First-principles data

A (10-10)-oriented surface of Cu3Pd2Sr [P6/mmm, No. 191] (terminated by SrCu over Pd and, on the other side, terminated by Pd over 2 Cu) was studied in r2SCAN, where its mean E_surf equals 1.26 J/m2 and its mean direction-averaged surface stress (tensile positive) equals 0.8 N/m.

A (0001)-oriented surface of Bi4In2S9 [P-3c1, No. 165] (terminated by Bi over 3 S and Bi and, on the other side, terminated by In over 3 S) was studied in r²SCAN+rVV10, where its mean E_surf equals 0.32 J/m2 and its mean direction-averaged surface stress (tensile positive) equals 1.0 N/m.